DFT results

compound, space group, functional, elastic Debye temperature [K]
Sr2Cu, "Pnnm, #58", vdW-DF-C09, 124.3
Ga2Al2As3Sb, "Amm2, #38", PET-MAD-S 1.6 (machine-learned potential), 320.5
RuPt, P4/nmm, DFT-PBEsol, 409.1
HfTa2Nb2, "C2/m, #12", DFT-PBEsol, 237.1
Mn2AlSi, "I4mm, #107", DFT-PBEsol, 616.2
Ga2Al2N3P, "Cmm2, #35", PET-OMat-S (machine-learned potential), 618.1
ordered MgTe0.25Se0.75, "P63mc, #186", PET-OMat-S (machine-learned potential), 229.6
CaInO6I, "P312, #149", DFT-PBEsol, 410.0
Sc2ZnAl, "P4/mmm, #123", DFT-HSE06, 453.3
Ta2Nb2AsN3, "Pmm2, #25", DFT-PBEsol, 576.0
CsLiZrF6, P312, DFT-PBEsol, 214.8
NaGaIn2I6, "R-3, #148", DFT-PBEsol, 85.56
sodium orthotantalate, "C2/m, #12", SevenNet-l3i5 (machine-learned potential), 438.0
Sc2In2Y3N7, "R3m, #160", DFT-PBEsol, 580.8
InSc2Hf, "P4/mmm, #123", DFT-PBEsol, 301.2
HgZn3S2Se2, "P3m1, #156", DFT-PBEsol, 248.9